Simulation summary

## conversion of adsorbed Al(CH3)2ClI and adsorbed ScI2 into adsorbed Al(CH3)ClI and adsorbed Sc(CH3)I2 on Al/Sc-terminated Al3Sc(111)
harmonic transition-state theory on rev-vdW-DF2 results
remark: this method missed its lab check on barriers; close to its periodic image, so may depend on the cell's size; the barrier may be too low, as DFT didn't follow the whole path; a lower minimum lies just before the saddle; only an estimate, as no saddle converged
log10 of the site-normalized forward rate constant in s⁻¹ at unit coverages, 200 °C: 1.4
log10 of the site-normalized forward rate constant in s⁻¹ at unit coverages, 300 °C: 3.4
log10 of the site-normalized forward rate constant in s⁻¹ at unit coverages, 400 °C: 4.8

## surface reaction between AlH3Cl* and RuCl3* giving RuHCl3* and AlH2Cl* on ruthenium (0001)
harmonic transition-state theory on RPBE//rev-vdW-DF2 results
remark: only an estimate, as no saddle converged
log10 of the site-normalized forward rate constant in s⁻¹ at unit coverages, 200 °C: 4.3
log10 of the site-normalized forward rate constant in s⁻¹ at unit coverages, 300 °C: 5.7
log10 of the site-normalized forward rate constant in s⁻¹ at unit coverages, 400 °C: 6.6
log10 of the reverse rate coefficient in s⁻¹ per surface site at 300 °C, for unit coverages of the reacting species: 5.2

## O2(a) → 2 O(a) over Rh(111) predosed with O to 6.0 atoms/nm², surface cell area 1.01 nm²
harmonic transition-state theory on rev-vdW-DF2 results
remark: this method missed its lab check on clean surfaces' barriers
log10 of the rate constant of the forward reaction in s⁻¹ at 200 °C: 8.7
log10 of the rate constant of the forward reaction in s⁻¹ at 300 °C: 9.5
log10 of the rate constant of the forward reaction in s⁻¹ at 400 °C: 10.0
log10 of the reverse rate coefficient in s⁻¹ per surface site at 300 °C, for unit coverages of the reacting species: -7.4

## reaction Ir(C2H4)(Cp)* → Ir(Cp)* + C2H4* on Ir(211)
harmonic transition-state theory on optB88-vdW//rev-vdW-DF2 results
remark: the same calculation in rev-vdW-DF2 missed its lab check on barriers
log10 of the rate constant of the forward reaction in s⁻¹ at 200 °C: 10.9
log10 of the rate constant of the forward reaction in s⁻¹ at 300 °C: 11.4
log10 of the rate constant of the forward reaction in s⁻¹ at 400 °C: 11.7
log10 of the reverse rate coefficient in s⁻¹ per surface site at 300 °C, for unit coverages of the reacting species: 2.3

## HN(CH3)2* → CH3NHCH2* + H* on Mo(110)
harmonic transition-state theory on rev-vdW-DF2 results
remark: this method missed its lab check on barriers
log10 of the rate constant of the forward reaction in s⁻¹ at 200 °C: 7.4
log10 of the rate constant of the forward reaction in s⁻¹ at 300 °C: 8.3
log10 of the rate constant of the forward reaction in s⁻¹ at 400 °C: 8.9
log10 of the reverse rate coefficient in s⁻¹ per surface site at 300 °C, for unit coverages of the reacting species: 1.7
base-10 logarithm of the reactive sticking coefficient at 300 °C: 0.0

## elementary step CH2C* → CH2* + C* on Al3Ta(110) with Al termination
harmonic transition-state theory on r2SCAN+rVV10//rev-vdW-DF2 results
remark: the same calculation in rev-vdW-DF2 missed its lab check on barriers
log10 of the rate constant of the forward reaction in s⁻¹ at 200 °C: -6.2
log10 of the rate constant of the forward reaction in s⁻¹ at 300 °C: -2.8
log10 of the rate constant of the forward reaction in s⁻¹ at 400 °C: -0.4
log10 of the reverse rate coefficient in s⁻¹ per surface site at 300 °C, for unit coverages of the reacting species: 5.3

## reaction chd* → cyclo[CH2CHCHCHCHCH]* + H* on Si-terminated hexagonal MoSi2(10-11), chd: 1,3-cyclohexadiene
harmonic transition-state theory on RPBE//rev-vdW-DF2 results
log10 of the rate constant of the forward reaction in s⁻¹ at 200 °C: 0.2
log10 of the rate constant of the forward reaction in s⁻¹ at 300 °C: 2.4
log10 of the rate constant of the forward reaction in s⁻¹ at 400 °C: 4.0
log10 of the reverse rate coefficient in s⁻¹ per surface site at 300 °C, for unit coverages of the reacting species: 7.5
base-10 logarithm of the reactive sticking coefficient at 300 °C: -12.3

## the reaction CH3NC(CH3)NCH* + O* → CH3NC(CH3)NC* + OH* on Cu(111)
harmonic transition-state theory on r2SCAN+rVV10//rev-vdW-DF2 results
remark: the same calculation in rev-vdW-DF2 missed its lab check on barriers
log10 of the site-normalized forward rate constant in s⁻¹ at unit coverages, 200 °C: 3.0
log10 of the site-normalized forward rate constant in s⁻¹ at unit coverages, 300 °C: 4.8
log10 of the site-normalized forward rate constant in s⁻¹ at unit coverages, 400 °C: 6.0
log10 of the reverse rate coefficient in s⁻¹ per surface site at 300 °C, for unit coverages of the reacting species: 0.9

## the reaction (CH3)2NNH2* → CH3N(CH3)NH* + H* on Hf/N-terminated HfN(100)
harmonic transition-state theory on r2SCAN+rVV10//rev-vdW-DF2 results
remark: the same calculation in rev-vdW-DF2 missed its lab check on barriers; the program warned about an electronic state; the barrier may be too low, as DFT didn't follow the whole path
log10 of the rate constant of the forward reaction in s⁻¹ at 200 °C: 8.0
log10 of the rate constant of the forward reaction in s⁻¹ at 300 °C: 8.8
log10 of the rate constant of the forward reaction in s⁻¹ at 400 °C: 9.4
log10 of the reverse rate coefficient in s⁻¹ per surface site at 300 °C, for unit coverages of the reacting species: -3.2
base-10 logarithm of the reactive sticking coefficient at 300 °C: 0.0

## the reaction Cu(hfac)(vtms)* → Cu(hfac)* + vtms* on Al-terminated θ-CuAl2(001) precovered with 5.5 CH3 per nm², 1.83 nm² cell, hfac: hexafluoroacetylacetonate, vtms: vinyltrimethylsilane, SiC5H12
harmonic transition-state theory on RPBE//rev-vdW-DF2 results
remark: the surface itself rearranges; the layer rearranges into a higher form than its reference, and a lower one may exist; it may split as it lands; the saddle has no imaginary mode on a rigid slab; may be too fast, as any rise to the separated fragments isn't counted; further bonds break past the saddle; the reactant is unbound in this method, so this means little
log10 of the rate constant of the forward reaction in s⁻¹ at 200 °C: 7.1
log10 of the rate constant of the forward reaction in s⁻¹ at 300 °C: 8.4
log10 of the rate constant of the forward reaction in s⁻¹ at 400 °C: 9.2